Compound & Symmetry & System & Functional & Remark & Result & lab value \\
\hline
RuCo4Ni & Amm2 & (010) surface, 7.5 Å film & DFT (LDA) & doubtful: it includes the strain energy of another functional's geometry & surface energy γ 3.5 J m⁻² & - \\
RbCaBrI2 & P21/m & S-on-Br substitution, 1 in 6 & DFT-HSE06 & - & lattice parameter a 9.487 Å; b-axis length 4.703 Å; unit cell dimension c 9.986 Å; mean dopant–nearest-neighbour distance 2.712 Å; lattice volume change on a per-atom basis 0.506 % & - \\
Ba2SnTe3 & P-3m1 & - & DFT-r2SCAN & doubtful & harmonic average of the effective mass of holes over crystal directions 0.751 m0 & - \\
Pt4Ag(001) & C2/m & 12.0 Å film & DFT (LDA) & doubtful: it includes the strain energy of another functional's geometry & surface energy γ 2.5 J m⁻² & - \\
ZrMnZn4 & F-43m & neutral O interstitial defect, 24-atom cell & DFT-PBEsol & - & average DOS within approximately ±0.4 eV of the Fermi level 0.460 states/eV per atom; spin polarisation near the Fermi level -37.79 %; total spin magnetic moment of the cell 4.863 μ_B; maximum site-projected spin moment 2.231 μ_B & - \\
Ag2Nb3Se6Te(010) & Amm2 & 15.2 Å film & DFT-HSE06 & - & average DOS within approximately ±0.2 eV of the Fermi level 0.179 states/eV per atom & - \\
Ta3Nb2TiC6 & P-1 & - & SG4 & - & average DOS within approximately ±0.4 eV of the Fermi level 0.337 states/eV per atom & - \\
ordered PtSe1.5Te0.5 & C2/m & sheet, 1 layer & DFT-HSE06 & - & computed band-gap energy 1.4 eV & - \\
LuH2Br & - & neutral H vacancy (10-fold site) in a sheet, 32-atom cell & r2SCAN+rVV10 & doubtful: the moment doesn't fit the electron count, so bands are partly filled on this k-mesh & total spin magnetic moment of the cell 0.778 μ_B; maximum site-projected spin moment 0.036 μ_B & - \\
tungsten trioxide & Pbcm & vanadium-on-W substitution, 1 in 8 & DFT-HSE06 & - & computed widest gap in the density of states around E_F 2.173 eV; computed E_gap (HOMO-LUMO) 0.000 eV & WO3 (P21/c): band gap = 2.8 eV (n-type) \\
C49-titanium disilicide(110) & - & 17.0 Å film & rev-vdW-DF2 & - & average DOS within approximately ±0.2 eV of the Fermi level 0.386 states/eV per atom & - \\
Ti2Te & C2/m & (001) surface, 9.4 Å film & vdW-DF-C09 & doubtful: the average over energy may be far from the value at the Fermi level itself, and can even change the other way & average DOS within approximately ±0.2 eV of the Fermi level 1.162 states/eV per atom & - \\
YAg8(101) & I4/mmm & 7.6 Å film & DFT-HSE06 & - & computed band-gap energy 0.0 eV & - \\
Mg3WN3 & Cmcm & (001) surface, 6.6 Å film & vdW-DF3-opt2 & - & average DOS within approximately ±0.2 eV of the Fermi level 0.257 states/eV per atom & - \\
CaMnF6 & P312 & neutral Ar interstitial defect, 24-atom cell & PBEsol+DMFT & - & largest lasting magnetic moment of any d shell in the paramagnetic regime 2.945 μ_B; max. d-shell μ_inst 3.094 μ_B & - \\
Mo5B3 & Fmmm & Ga-on-B substitution (10-fold site), 1 in 12 & DFT-r2SCAN & - & average DOS within approximately ±0.4 eV of the Fermi level 0.504 states/eV per atom & - \\
Sc2NiIn8 & P4/mmm & neutral B interstitial defect, 33-atom cell & DFT-PBEsol & - & average DOS within approximately ±0.4 eV of the Fermi level 0.409 states/eV per atom & - \\
Cd4AsSe2I & I-42m & - & HISS & doubtful & harmonic average of the effective mass of holes over crystal directions 0.305 m0 & - \\
Fr3KBr4 & Cmmm & - & DFT-HSE06 & - & ΔH_f -1.9 eV/atom & - \\
Sc2TiGa9 & P4/mmm & neutral Ga vacancy (site 2 of 4), 24-atom cell, from the pure elements & BEEF-vdW & doubtful: it includes the strain energy of another functional's geometry & formation energy 0.5 eV & - \\
GaAl5N5P & Cm & neutral missing N atom (site 5 of 5), 36-atom cell & DFT-HSE06 & - & computed widest gap in the density of states around E_F 0.636 eV; computed E_gap (HOMO-LUMO) 0.636 eV; total spin magnetic moment of the cell 1 μ_B; maximum site-projected spin moment 0.111 μ_B & - \\
CoPt(101) & P4/nmm & 10.0 Å film & MEAM (force field) & - & surface energy γ 2.1 J m⁻² & - \\
ScSbSe3 & R3m & - & DFT (LDA) & - & elastic constant C13 21.20 GPa; elastic constant C33 62.36 GPa; elastic constant C44 23.41 GPa; isotropic Poisson ratio (VRH) 0.241 & - \\
MnFe2CoNi2(110) & P4mm & 5.2 Å film & HSEsol & - & work function Φ 4.4 eV & - \\